indium monoantimonide (InSb) (Cmcm) | WC | near-Fermi-level density of states (DOS, window half-width ≈ 0.4 eV) 0.419 states/eV per atom
Au7AgCuSn3 (Imm2) | PBEsol | E_f -0.05 eV/atom
CaK2Se2 (P-3m1) | PET-OMat-S (machine-learned potential) | cell volume per atom 32.5 A^3/atom
CaMgGe (P-62m) | PET-OMat-S (machine-learned potential) | compression modulus 46 GPa
VNbC2 (P-6m2), at a pressure of 5 GPa | HSE06 | near-Fermi-level density of states (DOS, window half-width ≈ 0.2 eV) 0.380 states/eV per atom | average electron speed at the Fermi level 5.106 10⁵ m/s
Hf5ZrZn2O2 (Amm2), at a pressure of 16 GPa | r²SCAN | cell volume per atom 15.0 A^3/atom
BaSrZrTiO6 (F-43m), uniaxially strained by +4.5% along [001] | HSE06 | calculated E_gap 3.72 eV
Sr2GeO2S2 (C2/m), cell parameters taken from Sr2SnO2S2 | HSE12s | calculated E_gap 2.89 eV
VCo3 (Pm-3m), (001) biaxial strain, ε = +2.4% | TM | near-Fermi-level density of states (DOS, window half-width ≈ 0.2 eV) 0.780 states/eV per atom | average electron speed at the Fermi level 2.731 10⁵ m/s | strain energy 16.69 meV per atom | mean in-plane stress σ∥ (positive = tensile) 9.901 GPa
InB5P3Sb3 (P3m1) | PET-OMat-S (machine-learned potential) (remark: without LO-TO splitting) | highest phonon wavenumber at q = 0 (without LO–TO splitting) 762 cm^-1
ordered GeS0.5Te1.5 (P-3m1) | rev-vdW-DF2 | calculated density 6.088 g/cm^3 | nearest-neighbor distance averaged over all atoms 2.764 Å | lattice parameter along the a axis 8.025 Å | unit-cell parameter c 5.479 Å | ⟨d⟩ from the Ge site to its 6 NNs 2.818 Å
Cu2MnSiS3Se (Cm) | PBEsol | hole effective mass (harmonic mean over directions) 0.442 m_e | Voigt–Reuss–Hill shear modulus 26.88 GPa | Hill-averaged Young's modulus 72.81 GPa | largest on-site spin moment 4.017 Bohr magnetons | Poisson's ratio (Voigt–Reuss–Hill average) 0.354 | longitudinal sound velocity vl (polycrystalline) 5.273 km s⁻¹